Simulation summary

With TASK, we obtain for MgIn2SnO6 [No. 164] an average electron effective mass of 0.27 m0. With PBEsol, we obtain for CF-type CaAl2O4 (under 4 GPa) an average electron effective mass of 0.82 m0. Calculations on Ba2GaO3Br [P4/nmm] (at 6 GPa) with HSE06 yield an average electron effective mass of 0.39 m0. With r2SCAN, we obtain for Ga7N2P5 [No. 119] an average electron effective mass of 0.13 m0. Calculations on LaLuO3 [No. 156] (ε_[11-20] = +1.5%, uniaxial) with r2SCAN (remark: doubtful) yield an average electron effective mass of 1.21 m0. With EV93, we obtain for MgCdZn2Te4 [No. 38] an average electron effective mass of 0.14 m0. With r2SCAN+D3(BJ), we obtain for HfTiS3Se [No. 8] (remark: doubtful) an average electron effective mass of 0.56 m0. With LDA, we obtain for C10H15N3O8 [No. 1] (under 2 GPa) (remark: doubtful) an average electron effective mass of 4.14 m0. With TASK, we obtain for Rb4NaInLi2Te4 [No. 121] an average electron effective mass of 0.81 m0. Calculations on As3N5 [No. 15] (under 5 GPa) with PBEsol yield an average electron effective mass of 0.35 m0. With MS2, we obtain for a sheet of CoI2 (on the lattice of CdI2) an average electron effective mass of 3.07 m0. Calculations on SiO2 [P1] (+1% uniaxial strain along [100]) with HSE06 yield an average electron effective mass of 0.58 m0. Experiment gives SiO2 (amorphous) an electron mass of 0.5 m_e (film, tunnelling effective mass, thermally grown thin oxide, Fowler-Nordheim tunnelling). Calculations on Al2CS [No. 122] with LDA yield an average electron effective mass of 0.32 m0. With r2SCAN+SOC, we obtain for PbSnMgSe3 [No. 107] an average electron effective mass of 0.19 m0. Calculations on Cs2InBiI6 [No. 146] (+0.75% shear, axes [1-100] and [0001]) with r2SCAN (remark: doubtful: the result may have an error that comes from the set-up or the analysis) yield an average electron effective mass of 0.13 m0. With PBEsol, we obtain for SbGa3Se4Te2 [No. 8] (+1.6% [100] uniaxial strain, lateral dimensions fixed) an average electron effective mass of 0.47 m0. Calculations on LiLuS2 [R-3m] (-4.5% biaxial strain in the (0001) plane, other dimensions held) with r2SCAN yield an average electron effective mass of 0.39 m0. Calculations on GeCl4 [No. 15] with HSE06+D3 yield an average electron effective mass of 1.01 m0. Calculations on cubic double perovskite Ba2YNbO6 with PBEsol (remark: doubtful) yield an average electron effective mass of 0.65 m0. With LDA, we obtain for GeSn2Zn3O6 [No. 99] (under 1 GPa) an average electron effective mass of 0.69 m0. With SCAN+rVV10, we obtain for Al5GaP5As [No. 25] (+6.75% shear, axes [001] and [010]) an average electron effective mass of 0.33 m0. With PBEsol, we obtain for Pb3CdSe2Te2 [No. 166] (+1.5% biaxial (11-20) strain at constant perpendicular cell length) an average electron effective mass of 0.15 m0. Calculations on M'-YTaO4 (+1.2% shear, axes [010] and [001]) with MGGAC yield an average electron effective mass of 1.78 m0. With PBEsol, we obtain for LiAlS2 [I-42d] an average electron effective mass of 0.43 m0.